Simulation summary

At the r2SCAN level, a Ga atom (bonded to 4 O at 1.80 to 1.85 Å) in amorphous 1:2:1 indium-gallium-zinc oxide (quenched, defect-free, sample ID 6) (remark: such values missed their lab check; a learned potential made the glass) shows a ⁷¹Ga quadrupole coupling constant (C_Q) of -8.8 MHz and an electric field gradient asymmetry parameter of 0.81.